First-principles data

With r²SCAN+rVV10, we obtain for a surface Si atom (bonded to 3 Si, and to Cu of the adsorbate; 0.1 Å below the adsorbate-free surface's top heavy atom) beside the adsorbed product of the step Si-H* + Cu(hfac)2 → Si-Cu(hfac)* + Hhfac on Si(100)-(2×1), with one H on each dimer atom (coverage 0.85 per nm²) (remark: the product may have lower forms) a shortest bond length Si-Si of 2.32 Å, a longest bond length Si-Si of 2.43 Å and a bond length Si-Cu (to the adsorbate) of 2.25 Å.